Simulation summary

Q: What does r2SCAN give for HfNb5AlN7 (I4mm)?
A: The ρ is 8.629 g/cm3, the average distance from each atom to its closest neighbor is 2.138 Å, the unit-cell parameter a is 3.075 Å, the lattice constant c is 31.25 Å and the average of the 6 shortest interatomic distances from the Al site is 2.100 Å.

Q: What does PBEsol give for the Mo-Rh-Co compound MoRhCo (P2<sub>1</sub>/m)?
A: The ρ is 11.09 g/cm3, the average distance from each atom to its closest neighbor is 2.533 Å, the unit-cell parameter a is 4.564 Å, the length of lattice vector b is 4.173 Å, the lattice constant c is 4.624 Å and the β (conventional cell) is 118.8 deg.

Q: What does r2SCAN give for RhCaO<sub>6</sub>Br (P312)?
A: The ρ is 4.749 g/cm3, the average distance from each atom to its closest neighbor is 1.938 Å, the unit-cell parameter a is 5.068 Å, the lattice constant c is 5.013 Å and the average of the 6 shortest interatomic distances from the Ca site is 2.361 Å.

Task: estimate the PBEsol result for Ag2ZnSiSe2Te2 (C2).
Answer: ρ 5.741 g/cm3, average distance from each atom to its closest neighbor 2.466 Å, unit-cell parameter a 13.66 Å, length of lattice vector b 5.810 Å, lattice constant c 5.780 Å and β (conventional cell) 114.4 deg

Task: estimate the r²SCAN+rVV10 result for SrSnS2 (Amm2).
Answer: ρ 4.573 g/cm3, average distance from each atom to its closest neighbor 2.709 Å, unit-cell parameter a 4.279 Å, length of lattice vector b 4.012 Å, lattice constant c 11.44 Å and average of the 5 shortest interatomic distances from the Sr site 3.006 Å

Task: estimate the r2SCAN result for In<sub>2</sub>MgSe<sub>2</sub>S<sub>2</sub> (C2).
Answer: ρ 4.178 g/cm3, average distance from each atom to its closest neighbor 2.497 Å, unit-cell parameter a 12.93 Å, length of lattice vector b 5.661 Å, lattice constant c 5.721 Å and β (conventional cell) 115.3 deg

Task: estimate the r2SCAN result for lutetium palladium platinum nitride (Lu<sub>4</sub>PdPtN<sub>4</sub>) (Cmmm).
Answer: ρ 12.46 g/cm3, average distance from each atom to its closest neighbor 2.163 Å, unit-cell parameter a 4.718 Å, length of lattice vector b 12.66 Å, lattice constant c 4.718 Å and average of the 5 shortest interatomic distances from the Lu site 2.341 Å

Task: estimate the r2SCAN result for GaInAl2N4 (C2/m).
Answer: ρ 6.318 g/cm3, average distance from each atom to its closest neighbor 2.055 Å, unit-cell parameter a 10.02 Å, length of lattice vector b 2.999 Å, lattice constant c 5.233 Å and β (conventional cell) 99.92 deg